| compound | case | functional | remark | jump barrier into an adjacent zirconium vacancy [eV] |
|---|---|---|---|---|
| amorphous Ru50Zr50 with one Zr atom replaced by Li | mean over sites | RPBE on r2SCAN geometries | not checked against measurements; a learned potential made the glass; some hops end in hardly any well; only 1 site gave a value; sites were chosen for an easy hop of the host's atom | 0.17 |
| P on Zr's site in amorphous Ru50Zr50 | mean over sites | RPBE on r2SCAN geometries | not checked against measurements; a learned potential made the glass; only 1 site gave a value; sites were chosen for an easy hop of the host's atom | 0.14 |